Computed values

Q: What does r2SCAN+U+rVV10 give for galaxite (Al2MnO4)?
A: The largest atomic moment is 4.00 μB, the magnetisation is 0.00 T and the lead of parallel spins over the best other order is -30 meV per magnetic atom.
Experimentally, Al2MnO4 (Fd-3m) has an ordered moment of 3.58 μB (spinel, for Mn, 4.2 K, tetrahedral site, inversion 0.042, not corrected for inversion, neutron diffraction).

Q: What does r²SCAN give for LaNi2ScSi2 (P-3m1)?
A: The shear modulus is 68 GPa and the Young's modulus is 170 GPa.

Task: estimate the r²SCAN result for a neutral N vacancy in LaNbN2 (R-3m) (N-rich).
Answer: formation energy 3.2 eV

Q: What does r²SCAN give for a B4La2Ni5(001) slab (C2/m) (spin polarisation off)?
A: The work function is 2.5 eV.